With DFT (LDA), we obtain for HfZrTi2Si8 (Cm) (remark: doubtful: it includes the strain energy of another functional's geometry) an energy relative to the composition-weighted average of ZrTiSi4 and HfTiSi4 in their Amm2 forms of 0.021 meV atom⁻¹.
With DFT (PBE), we obtain for the (100) face of ordered SnS0.5Se0.5 (Pmn2_1) (6.2-Å-thick slab) an E_surf of 0.36 J/m2.
With DFT (PBEsol), we obtain for S substituting for Se (site 2 of 3) in PtSeTe (Cm) (1 in 9) a N(E) within ~0.4 eV of EF of 0.360 states/eV per atom.
Calculations on Tl3VSe3S (R3m) with DFT (PBEsol) yield a mh* (harmonic average over directions) of 0.704 m0 and an energy relative to the composition-weighted average of Tl3VSe4 and Tl3VS4 in their I-43m forms of -1.394 meV atom⁻¹.